RbSnCl2I in P-1, #2, (110) facet, 4.6 Å thick by r2SCAN → electron affinity χ 2.21 eV
HgC4N2H4Br2 in C2/m, #12, (100) facet, 11.9 Å thick by LDA (remark: doubtful: it includes the strain energy of another functional's geometry) → γ_surf 0.10 J m-2
CaPdAuAg in I-4m2, #119, (100) facet, 8.3 Å thick by r2SCAN → γ_surf 0.92 J m-2
Sr2LuWO6 in C2/m, #12, neutral O_{i} center, 30-atom supercell, elemental reference states by PBEsol → formation energy E_f -2.94 eV
TaRuRhGe in I-4m2, #119, (100) facet, 6.0 Å thick by HSE12s+SOC → near-Fermi-level density of states (DOS, window half-width ≈ 0.2 eV) 0.562 states/eV per atom
TiNb4Ge3 in I4/mcm, #140, (100) facet, 10.1 Å thick by r2SCAN → mean nearest-neighbor separation 2.619 angstrom, geometric slab thickness excluding atomic radii 9.225 angstrom, closest atom–atom distance 2.527 angstrom
Pb2Sn4S3Se3 in P2/m, #10, (110) facet, 7.2 Å thick by HSE06 → electron affinity χ 4.23 eV
Ba3Ag2Sn2 in C2/m, #12, (010) facet, 12.4 Å thick by HSE06 → near-Fermi-level density of states (DOS, window half-width ≈ 0.2 eV) 0.436 states/eV per atom
Cd7S3Se2Te2 in Imm2, Sb substituting for Te, 1 in 4 by r2SCAN → length of lattice vector a 4.232 angstrom, b 30.58 angstrom, unit cell dimension c 6.235 angstrom, average of the 4 shortest interatomic distances from the doping site 2.764 angstrom, ΔV_atom/V_atom -0.351 %
LaY2Cu in P4/mmm, (110) surface, 7.4 Å film by r2SCAN → mean nearest-neighbor separation 2.999 angstrom, geometric slab thickness excluding atomic radii 4.877 angstrom, closest atom–atom distance 2.840 angstrom
Ni2AlP in P21/c, #14, (001) facet, 7.8 Å thick by r2SCAN+rVV10 → near-Fermi-level density of states (DOS, window half-width ≈ 0.2 eV) 0.576 states/eV per atom
MgNi2Al in P4/mmm by PBEsol → Debye temperature derived from elastic moduli 445.0 K